Computed values

According to r2SCAN+rVV10, C8H20N10Ni (space group P21/c) has a Ni 3d orbital occupancy per atom of 8.5, an occupied Ni 3d band center relative to the valence band maximum of -1.34 eV, a C 2p orbital occupancy per atom of 2.5, an occupied C 2p band center relative to the valence band maximum of -6.84 eV, a N 2p orbital occupancy per atom of 3.8 and an occupied N 2p band center relative to the valence band maximum of -5.50 eV.

According to r2SCAN meta-GGA, Au6CuMg (space group P4/mmm) has a Cu 3d orbital occupancy per atom of 9.8, an occupied Cu 3d band centre relative to EF of -2.30 eV, an Au 5d orbital occupancy per atom of 9.8 and an occupied Au 5d band centre relative to EF of -4.79 eV.

At the r2SCAN meta-GGA level, Al7InSr2 (space group P-4m2) shows an In 5s orbital occupancy per atom of 1.0, an occupied In 5s band centre relative to EF of -6.30 eV, an In 5p orbital occupancy per atom of 2.3, an occupied In 5p band centre relative to EF of -3.54 eV, an Al 3p orbital occupancy per atom of 2.4 and an occupied Al 3p band centre relative to EF of -3.13 eV.

At the r2SCAN meta-GGA level, BaLaB2O6 (space group C2/c) shows a B 2p orbital occupancy per atom of 1.0, an occupied B 2p band centre relative to EF of -3.87 eV, an O 2p orbital occupancy per atom of 4.9 and an occupied O 2p band centre relative to EF of -2.32 eV.

According to r2SCAN meta-GGA, ReYB4 (space group Pbam) has an Y 4d orbital occupancy per atom of 2.0, an occupied Y 4d band centre relative to EF of -4.29 eV, a Re 5d orbital occupancy per atom of 5.7, an occupied Re 5d band centre relative to EF of -3.71 eV, a B 2p orbital occupancy per atom of 2.5 and an occupied B 2p band centre relative to EF of -5.06 eV.

At the r2SCAN+rVV10 level, Bi2Sc2BaO (space group P4/mmm) shows a Ba 5p orbital occupancy per atom of 6.0, an occupied Ba 5p band centre relative to EF of -14.04 eV, a Sc 3d orbital occupancy per atom of 1.6, an occupied Sc 3d band centre relative to EF of -2.67 eV, a Bi 6s orbital occupancy per atom of 1.8 and an occupied Bi 6s band centre relative to EF of -10.59 eV.

According to r2SCAN meta-GGA, Sm2Ni2In (space group Cmmm) has a Sm 5d orbital occupancy per atom of 2.3, an occupied Sm 5d band centre relative to EF of -2.19 eV, a Ni 3d orbital occupancy per atom of 8.9, an occupied Ni 3d band centre relative to EF of -1.85 eV, an In 5s orbital occupancy per atom of 1.2 and an occupied In 5s band centre relative to EF of -5.61 eV.

According to r2SCAN meta-GGA, BiAl2Ca8 (space group Immm) has an Al 3p orbital occupancy per atom of 3.7, an occupied Al 3p band centre relative to EF of -1.38 eV, a Bi 6s orbital occupancy per atom of 1.9, an occupied Bi 6s band centre relative to EF of -11.37 eV, a Bi 6p orbital occupancy per atom of 4.8 and an occupied Bi 6p band centre relative to EF of -2.98 eV.